First-principles data

With rev-vdW-DF2, we obtain for NH2/β-Mo2N(001) (clean surface) (coverage 0.69 per nm², intact) (remark: the surface is metastable, as it has a lower form) a closest bonding distance of adsorbate N to surface Mo of 2.20 Å.
With one-shot HSE06 on r2SCAN+rVV10 orbitals and geometries, we obtain for a freestanding Hf0.5Zr0.5O2 membrane with (001) faces and 12 cation layers, derived from the tetragonal P42/nmc polymorph (indexed on a 3.6 × 3.6 × 5.2 Å cell, Hf and Zr in alternate planes, bare) (remark: not checked against measurements) a specific surface energy (mean of both faces) of 1.30 J/m², an energy above the bulk monoclinic (P21/c) polymorph of 298.7 meV per cation and a ΔE_bulk of the parent phase relative to the m-phase (P21/c) of 125.5 meV per cation.
With r2SCAN, we obtain for an O atom (bonded to 1 In, 2 Ga and 1 Zn; 2.83 Å from the defect) at an O vacancy holding one H (charge -1; as H on metal; the missing O was bonded to 2 In, 1 Ga and 1 Zn; nearest metals In at 1.9 Å, Ga at 1.9 Å, Zn at 2.0 Å, In at 2.7 Å and Ga at 3.6 Å) in amorphous phase of InGaZnO4 (270 K/ps quench) (remark: not checked against measurements; a learned potential made the glass; it may ionize in a larger cell; metals trap two of the electrons, and in HSE06 such forms are almost never as stable as charge +1; without the cell's charged background, about 0.2 eV higher per unit of positive charge; with the core hole its sign may differ) an initial-state O 1s core-level binding energy shift relative to the O average in the defect-free film of 0.61 eV and an initial-state O 1s core-level shift (CLS) from the same atom's binding energy in the pristine structure of 0.01 eV.
Calculations on the elementary step *CH2 → *CH + *H on tetragonal-phase MoSi2(110) with mixed Mo/Si termination with harmonic transition-state theory on rev-vdW-DF2 (remark: this method missed its lab check on barriers) yield a log₁₀ of the forward rate constant k_f (s⁻¹) at 200 °C of 12.0, a log₁₀ of the forward rate constant k_f (s⁻¹) at 300 °C of 12.2, a log₁₀ of the forward rate constant k_f (s⁻¹) at 400 °C of 12.4 and a log10 of the reverse rate constant in s⁻¹ at 300 °C, per site at unit coverages of 6.6.
Calculations on In in place of one Sc atom 0.2 Å below the Al/Sc-terminated Al3Sc(111) surface (In relaxes off the site) with RPBE on rescaled rev-vdW-DF2 geometries (remark: the same calculation in rev-vdW-DF2 missed its lab check on pure metals) yield a reaction energy of In-for-Sc substitution by InH3 gas, with 3/2 H2(g) and solid Sc as by-products of -0.32 eV and an energy of segregation from the corresponding site 4.9 Å deep to this site (negative if favorable) of -1.92 eV.
Calculations on the gas-phase reaction cyclo[CH(CH2CH3)CH2CH2CH2CH2] → cyclo[CH2CH2CH2CH2CH] + C2H5 with ωB97M(2)//PBE0-D3(BJ) yield a 298 K enthalpy of reaction of 360.7 kJ mol⁻¹.
Calculations on the reaction Ta(N(CH3)2)2(NH2)* → Ta(N(CH3)2)2* + NH2* on N-terminated ε-TaN(10-11) with harmonic transition-state theory on r2SCAN+rVV10//rev-vdW-DF2 (remark: the same calculation in rev-vdW-DF2 missed its lab check on barriers) yield a log₁₀ of the forward rate constant k_f (s⁻¹) at 200 °C of 4.5, a log₁₀ of the forward rate constant k_f (s⁻¹) at 300 °C of 6.0, a log₁₀ of the forward rate constant k_f (s⁻¹) at 400 °C of 7.0 and a log10 of the reverse rate constant in s⁻¹ at 300 °C, per site at unit coverages of 0.7.
With r2SCAN, we obtain for polar orthorhombic ZrO2 (space group 29) with cation-site Cr at 12.5% and compensating O vacancies on 3.12% of the O sublattice (stress-free, one quasi-random Zr28Cr4O62 cell, uniform polarization reversal with oxygen crossing the cation planes, through Pbcm) (remark: the same calculation in r2SCAN+rVV10 missed its lab check; includes an atom's hop to another site; real films switch at far lower fields) an intrinsic coercive field from the maximum slope of the switching path, forward of 20.2 MV/cm and an intrinsic coercive field for backward switching, from the steepest slope of the energy path of 21.6 MV/cm.
Calculations on HF-induced Si–Si bond scission in the silicon model cluster Si(OH)3–SiH3 in the aqueous phase (1 further explicit water, etchant at 1 mol/L, associative path) with ωB97M-V/SMD//B3LYP-D4 (remark: this method missed its lab check; the change with temperature is unreliable) yield a Gibbs energy of activation at 80 °C taken as the largest increase from the reactants or any preceding minimum of 103.1 kJ mol⁻¹ and a log10(k_Eyring/s⁻¹) per bond at 80 °C with 1 mol/L etchant of -2.4.
With r2SCAN+rVV10, we obtain for the reaction Si-O + HBr → Si-Br + H-O of one molecule with one Si-O bond in a-Si2N2O (at one 1.63 Å bond picked as typical, with the attacked Si bonded to 2 O and 2 N, and the leaving O to 2 Si at an angle of 135° to the bond, at the transition state) (remark: a learned potential made the glass; the highest of 2 saddles) an imaginary vibrational frequency with the remaining glass atoms frozen of 630 cm⁻¹, a distance between the attacked Si and the leaving O of 1.71 Å, a distance of the molecule's bromine atom from the attacked silicon atom of 2.27 Å, an interatomic distance between the reacting molecule's Br and the migrating H of 1.49 Å and a distance between the leaving O and the transferred H of 1.63 Å.
Calculations on the reaction Ir(Me-amd)(CO)2* + H* → Ir(CO)2* + HMe-amd* on Al/Ir-terminated IrAl(110) (HMe-amd: N,N'-dimethylacetamidine, Me-amd: N,N'-dimethylacetamidinate) with r2SCAN+rVV10//rev-vdW-DF2 (remark: the same calculation in rev-vdW-DF2 missed its lab check; the saddle is only one stage's, and another may be higher; DFT didn't follow the whole path) yield an E_act vs. separately adsorbed reactants of 1.11 eV.
Calculations on P adatom on the Si-terminated (10-12) surface of TaSi2 with optB88-vdW//rev-vdW-DF2 (remark: the same calculation in rev-vdW-DF2 missed its lab check) yield a formation energy relative to PH3(g) and H2(g) of -1.37 eV.
Calculations on an acac overlayer on the (10-11) face of ruthenium (1.59 nm² cell, acac: acetylacetonate) with optB88-vdW//rev-vdW-DF2 (remark: not checked against measurements) yield an average formation energy ΔE_form per adsorbed species at 0.6 adsorbates/nm², with gaseous CH4, H2O and H2 as references of 2.92 eV, an average formation energy ΔE_form per adsorbed species at 1.3 adsorbates/nm², with gaseous CH4, H2O and H2 as references of 2.93 eV, an average formation energy ΔE_form per adsorbed species at 1.9 adsorbates/nm², with gaseous CH4, H2O and H2 as references of 2.92 eV, an average formation energy ΔE_form per adsorbed species at 2.5 adsorbates/nm², with gaseous CH4, H2O and H2 as references of 3.18 eV, an average formation energy ΔE_form per adsorbed species at 3.2 adsorbates/nm², with gaseous CH4, H2O and H2 as references of 3.41 eV and an average formation energy ΔE_form per adsorbed species at 3.8 adsorbates/nm², with gaseous CH4, H2O and H2 as references of 3.80 eV.
Calculations on a freestanding HfO2 membrane with (110) faces and 6 cation layers, derived from the tetragonal P42/nmc polymorph (indexed on a 3.6 × 3.6 × 5.2 Å cell, with 1 H2O taken up on each face per 26 Å² cell) with r2SCAN+rVV10 (remark: not checked against measurements; it may have no barrier to the lower form; sensitive to the arrangement of H; only metastable) yield an average cation Bader charge in cation layer 1 (counted from the surface with the higher vacuum level) of 2.64 e, an average cation Bader charge in cation layer 2 (counted from the surface with the higher vacuum level) of 2.67 e, an average cation Bader charge in cation layer 3 (counted from the surface with the higher vacuum level) of 2.66 e, an average cation Bader charge in cation layer 4 (counted from the surface with the higher vacuum level) of 2.66 e, an average cation Bader charge in cation layer 5 (counted from the surface with the higher vacuum level) of 2.67 e and an average cation Bader charge in cation layer 6 (counted from the surface with the higher vacuum level) of 2.64 e.
Calculations on cadmium-doped ZnO, rocksalt phase, doping level 4.17% of cation sites (stress-free, one quasi-random Zn46Cd2O48 cell) with r2SCAN+rVV10 yield an average Bader charge of Zn of 1.33 e, an average Bader charge of Cd of 1.27 e and an average Bader charge of O of -1.33 e.
Calculations on isolated Cr atom on a suspended pristine GaS monolayer (at the transition state for passing through) with r2SCAN+rVV10 yield a deformation energy of the sheet of 2.74 eV.
With ωB97M-V without VV10//ωB97X-D3(BJ), we obtain for gaseous SnMe2(NMe2) (name: (dimethylamido)dimethyltin) a permanent dipole moment (PDM) of 0.04 D.
With HSE06 on r2SCAN geometries, we obtain for Cu interstitial in a-Si4O5N2 (mean over cells' lowest sites) (remark: not checked against measurements; a learned potential made the glass) an E(+2/+1) - E_VBM of 0.18 eV.
With rev-vdW-DF2, we obtain for loss of a C atom from CH2C* to the Ni/Si-terminated NiSi(111) surface, leaving CH2* + C* (remark: not checked against measurements; the surface itself rearranges) a ΔE of reaction with adsorbates at infinite separation of 0.39 eV.
Calculations on Sn on In's site with added H near the interface of amorphous Al2O3 on amorphous In3GaZn2O8 (0.0 Å into the amorphous Al2O3 from interface 1) with HSE06 (remark: one site in one model) yield an integrated spin density in charge state +2 of 0.00 μ_B.
Calculations on Sb on the W site in 2H-WSe2 [#194] with r2SCAN+rVV10 with HSE06 band edges (remark: this method missed its lab check on levels) yield a zero-phonon line for electron capture in charge state 0 of 0.95 eV, a lattice reorganization energy λ (e⁻ capture, initial q = 0) of 0.04 eV and a full width at half maximum of the emission band at room temperature for electron capture at charge 0 of 0.11 eV.
Calculations on the etch reaction CuCl2(s) + 2 Hhfac(g) → Cu(hfac)2(g) + 2 HCl(g) of CuCl2 bulk phase [C2/m] with RPBE//r2SCAN+rVV10 (remark: only r2SCAN+rVV10 has a lab check's verdict) yield an energy of the overall reaction per atom removed of 0.53 eV.
Calculations on the gas-phase EI fragmentation CHClBr + e⁻ → [CHBr]⁺ + Cl + 2e⁻ with ωB97M-V//ωB97X-D3(BJ) (remark: not checked against measurements) yield a 0 K thermochemical limit for the reaction of 12.64 eV.
With r2SCAN+rVV10, we obtain for Ca-substituted polar orthorhombic HfO2 with Ca on 3.12% of cation sites, having compensating vacancies on 1.56% and uncompensated vacancies on 1.56% of its O sites (stress-free, one quasi-random Hf31CaO62 cell, uniform polarization reversal with oxygen crossing the cation planes, through Pbcm) (remark: this method missed its lab check; real films switch at far lower fields) an intrinsic coercive field from the maximum slope of the switching path, forward of 17.6 MV/cm and an intrinsic coercive field for backward switching, from the steepest slope of the energy path of 17.7 MV/cm.